Simulation summary

* amorphous HfO2 surface with an OH density of 6.7 nm⁻², reaction [C7H8N]* + HfCl4 → Cl* + [C7H8N]HfCl3 at a full inhibitor layer of p-toluidine (bound by toluidine + OH* → C7H8N* + H2O; 4.2 per nm²), 1.19 nm² cell: HSE06-D3(BJ)//r²SCAN+rVV10 (remark: not checked against measurements; an unconfirmed saddle; one patch of a glass that a learned potential made) transition-state energy (relative to the separated reactants) 0.67 eV, activation barrier (from the adsorbed state) 1.17 eV